Computed values

Task: estimate the DFT-LDA result for a hafnium-for-scandium substitution (Hf<sub>Sc</sub>) in O3-ScNaO<sub>2</sub> (site fraction 1/7) (remark: doubtful).
Answer: net spin moment of the cell 0.331 μB and largest spin moment on one atom 0.033 μB

Q: What does DFT-LDA give for a gallium-for-germanium substitution (Ga<sub>Ge</sub>) (site 2 of 2) in tetragonal ZrHfGe<sub>2</sub>O<sub>8</sub> [I-4, tetragonal] (25% Ga substitution)?
A: The net spin moment of the cell is 0.987 μB and the largest spin moment on one atom is 0.102 μB.

Q: What does DFT-LDA give for a manganese-for-tin substitution (Mn<sub>Sn</sub>) in trigonal tin germanide SnGe<sub>5</sub> [P3m1, trigonal] (site fraction 1/4)?
A: The net spin moment of the cell is 3.148 μB and the largest spin moment on one atom is 2.852 μB.

Q: What does DFT (PBE) give for a neutral Sn vacancy (site 1 of 4) in Sn2SiGe3 [P3m1] (36-atom cell) (remark: doubtful)?
A: The net spin moment of the cell is 0.206 μB and the largest spin moment on one atom is 0.018 μB.